First-principles data

gas-phase dissociation HtBu-amd⁺ → tBu-amd + H⁺, parent molecule: N,N'-di-tert-butylacetamidine / ωB97M-V//ωB97X-D3(BJ) (remark: not checked against measurements) / 0 K dissociation energy 10.27 eV
BaHg (Pm-3m), r2SCAN lattice parameters and atomic positions / LAK + Boltzmann transport with a constant relaxation time (remark: the same calculation in r2SCAN missed its lab check on Hall coefficients for a constant mean free path; the mean Hall coefficient's sign depends on the scattering that is assumed) / normal Hall coefficient at 295 K (low field, negative for n-type conduction) -0.645 ×10⁻¹⁰ m³/C